Q: What does rev-vdW-DF2 give for the band of the O-H stretch of OH bonded to Hf and Sn (one mode per cell) at the reacting site after the step Sn-O-H* + HfCl4 → Sn-O-HfCl3* + HCl (earlier: SnCl4 binds at O-H and loses Cl as HCl, then H2O replaces the grafted group's Cl with OH, releasing HCl (three times)) on α-cristobalite SiO2(101) with a single-silanol density of 4.9 nm⁻² (lateral cell size 1.6 nm²) (remark: not checked against measurements; the product may have lower forms)?
A: The infrared intensity (per cell, field normal to the surface) is 0.0 km/mol.